Ag3InGa2O6 [C2/m] by GGA-PBEsol -> bulk modulus 143 GPa
Cd5Sr [P6/mmm] by GGA-PBEsol -> bulk modulus 42 GPa
CdMg3O4 [R-3m] by DFT-LDA -> bulk modulus 166 GPa
Al3Sc3Si2Zn [P-62m] by GGA-PBEsol -> bulk modulus 100 GPa
Ba4OTe3 [Pm-3m] by GGA-PBEsol -> bulk modulus 35 GPa
SrCa2Zn [P4/mmm] by GGA-PBEsol -> bulk modulus 22 GPa
CaEu5Ga2Zn4 [I4/mmm] by PET-OMat-S (machine-learned potential) -> bulk modulus 33 GPa
CaGa2NiRh [I-4m2] by GGA-PBEsol -> bulk modulus 97 GPa